DFT results

With GGA-PBEsol, we obtain for In₄Cu₄SeS₇ (Imm2, No. 44) an energy of mixing from CuInS2 and CuInSe2 in the P-4m2 structure of 3.182 meV/atom.